First-principles data

Crystal & Symmetry & System & Method & Remark & Result \\
\hline
diffusion of the pair of substitutional Cl and a vacancy on Ni sites in bulk NiAl & - & - & RPBE & the same calculation in r2SCAN missed its lab check & diffusion barrier 2.58 eV \\
amorphous mixed oxide of indium, gallium and zinc in the atomic proportions 3:2:1 & - & O atom (bonded to 2 In and 1 Ga; 3.57 Å from the defect) at an O vacancy holding one H (charge +1; as H on metal; the missing O was bonded to 3 In; nearest metals In at 2.0 Å, In at 2.5 Å, In at 3.2 Å, In at 3.3 Å and Ga at 3.5 Å) & r²SCAN & not checked against measurements; a learned potential made the glass; without the cell's charged background, about 0.2 eV higher per unit of positive charge; with the core hole its sign may differ & initial-state oxygen 1s core-electron binding energy minus its mean value in the film without defects -0.12 eV; ΔE$_{B}$(O 1s, initial state) with respect to the same site in the defect-free cell 0.05 eV \\
reaction Al(CH3)3* → Al(CH3)2* + CH3* on Al-terminated γ-TiAl(110) precovered with 17.5 F per nm² & - & 1.37 nm² surface supercell & rev-vdW-DF2 & this method puts whole depositions too far uphill; the surface itself rearranges; an adsorbed state may be short-lived; the layer rearranges into a lower form than its reference; the layer has a lower arrangement that the search missed; the search may have missed a lower arrangement of the layer; may include a further rebuilding of the surface & reaction energy with each species adsorbed separately -1.30 eV \\
zinc-blende GaSb & F-43m & H on Sb's site, neutral, H relaxed off the site, like an interstitial beside a vacancy & r2SCAN + T-matrix & not checked against measurements; rough, as an atom is too loosely held to be harmonic & frequency of the lowest phonon-scattering resonance, sharp or broad, determined from scattering phase shifts 1.2 THz \\